Os(10-10)/1L BiOBr contact | r²SCAN+rVV10 | work per unit area to rigidly separate the interface: 0.624 J m⁻² | vertical distance between the monolayer and the surface: 2.656 Å | contact work function: 5.207 eV | change in E_vac after adding the 2D layer: -0.760 eV
Fd-3m C(100) on Fm-3m VN(100) | r²SCAN+rVV10 (remark: carriers leaked into the film; this method missed its lab check) | out-of-plane high-frequency dielectric constant of the film: 5.82
α-V2C(110) on top of zinc-blende ZnTe(110) | r²SCAN+rVV10 with HSE06 band edges (remark: this method failed a lab check: a barrier's change between two metals on one substrate) | electron injection barrier: 0.91 eV | hole injection barrier: 1.13 eV
L-Mg2NF(001) on tetragonal InGaAs2(001) [zincblende (100)] | r²SCAN+rVV10 with HSE06 band edges | valence band offset ΔEv (positive if lower in InGaAs2): -1.73 eV | conduction band offset ΔEc (positive if lower in InGaAs2): 1.38 eV
junction between Zn0.1875Cd0.0625Mg0.75Te and InSb grown on InSb(110) | HSE06 with spin–orbit coupling | valence band offset ΔEv (positive if lower in InSb): -1.226 eV | computed bandgap of Zn0.1875Cd0.0625Mg0.75Te: 2.385 eV | computed bandgap of InSb: 0.077 eV
a-Al2O3 covered by crystalline NbPt, with 2 interfacial O atoms per nm² | r²SCAN with HSE06 band edges (remark: a learned potential made the glass; doubtful) | hole injection barrier: 3.942 eV
orthorhombic SrCaSi(100) on cubic ScN(100) | r²SCAN+rVV10 with HSE06 band edges | valence band offset ΔEv (positive if lower in ScN): 0.82 eV | conduction band offset ΔEc (positive if lower in ScN): 0.74 eV
hexagonal CuI(11-20) on a spinel ZnAl2S4(100) substrate | r²SCAN+rVV10 | work of separation W_sep: 0.59 J m⁻² | minimum atom–atom distance between film and substrate: 2.22 Å | interface dipole Δ: -0.21 eV
InP/InAs on InAs(001) | HSE06 with spin–orbit coupling | conduction band offset ΔEc (positive if lower in InP): -0.476 eV | valence band offset ΔEv (positive if lower in InAs): -0.233 eV | computed bandgap of InP: 1.008 eV | computed bandgap of InAs: 0.300 eV [lab value: the interface of InP with InAs: conduction band offset = 0.5 eV (InP's edge is the higher)]
monolayer HfNBr stacked on monolayer MoSi2N4 | r²SCAN+rVV10 | interface binding energy: 17.51 meV/Å² | vertical distance between the layers: 3.40 Å | interface dipole Δ: 0.031 eV
Pm-3n Mo3Ga(100) on P63mc CdS(11-20) | r²SCAN+rVV10 with HSE06 band edges (remark: this method failed a lab check: a barrier's change between two metals on one substrate) | electron injection barrier: 0.77 eV | hole injection barrier: 1.42 eV
In0.125Ga0.875N/Al0.375Ga0.625N on GaN(0001) | HSE06 with spin–orbit coupling | conduction band offset ΔEc (positive if lower in In0.125Ga0.875N): 0.761 eV | computed bandgap of In0.125Ga0.875N: 2.746 eV | computed bandgap of Al0.375Ga0.625N: 3.881 eV
hexagonal Sc5Ge3(10-10) on a rhombohedral LaCuO2(01-12) substrate | r²SCAN+rVV10 | minimum atom–atom distance between film and substrate: 2.02 Å | interface dipole Δ: 0.90 eV
cubic MgAl2O4(111) on tetragonal SrCu2O2(100) | r²SCAN+rVV10 with HSE06 band edges | valence band offset ΔEv (positive if lower in SrCu2O2): -1.55 eV | conduction band offset ΔEc (positive if lower in SrCu2O2): 2.63 eV
a-Al2O3 covered by Ta3Hf | r²SCAN with HSE06 band edges (remark: a learned potential made the glass; doubtful) | hole injection barrier: 4.671 eV
a-Zr0.8Lu0.2O1.9 on top of GaN | r2SCAN meta-GGA (remark: a learned potential made the glass) | density of the dielectric: 6.035 g/cm^3 | optical dielectric constant of the insulator: 4.330
Pnma TiSi(001) on P42/m PdS(110) | r²SCAN+rVV10 with HSE06 band edges (remark: this method failed a lab check: a barrier's change between two metals on one substrate) | electron injection barrier: -0.10 eV | hole injection barrier: 0.98 eV
Cu(111) on a Ga2O3(010) (β-gallia structure) substrate | r²SCAN+rVV10 with HSE06 band edges | electron injection barrier: 1.36 eV [lab value: Cu on Ga2O3 (β): Schottky barrier for electrons = 1.13 eV (n-type, doping 5-8E18 per cm3, e-beam evaporated contact, ideality factor 1.53, I-V)]
orthorhombic CrB(010) on a tetragonal CdZnTe2(100) [zincblende (110)] substrate | r²SCAN+rVV10 | minimum atom–atom distance between film and substrate: 2.24 Å | interface dipole Δ: -0.14 eV
a-HfO2 on top of Ga2AsSb | dielectric-dependent PBE0 (remark: a learned potential made the glass; this method failed its lab check) | computed Eg,ins: 6.232 eV
In0.5625Al0.4375P/In0.4375Ga0.5625As0.125P0.875 on GaAs(001) | HSE06 with spin–orbit coupling | conduction band offset ΔEc (positive if lower in In0.5625Al0.4375P): -0.097 eV | valence band offset ΔEv (positive if lower in In0.4375Ga0.5625As0.125P0.875): -0.294 eV | computed bandgap of In0.5625Al0.4375P: 2.203 eV | computed bandgap of In0.4375Ga0.5625As0.125P0.875: 1.812 eV
Rh(111) on Sc2Si2O7(110) (thortveitite structure) | r²SCAN+rVV10 with HSE06 band edges | electron injection barrier: 2.34 eV
zircon-type HfSiO4(101) on tetragonal Cu2WS4(001) | r²SCAN+rVV10 with HSE06 band edges | valence band offset ΔEv (positive if lower in Cu2WS4): -0.66 eV | conduction band offset ΔEc (positive if lower in Cu2WS4): 4.32 eV
crystalline Ru3Sc on amorphous Al2O3 with 2 O/nm² between them | r2SCAN meta-GGA (remark: a learned potential made the glass; this method failed its lab check) | Φm,eff: 4.217 eV